An In atom (bonded to 6 O at 2.16 to 2.23 Å) in a-InGaZnO4 (defect-free quenched configuration #2) was studied in LAK on r2SCAN geometries (remark: such values missed their lab check, which had only other elements; a learned potential made the glass; the sign means little, as η is near 1), where its ¹¹⁵In quadrupole coupling C_Q (eQV_zz/h) equals 72 MHz.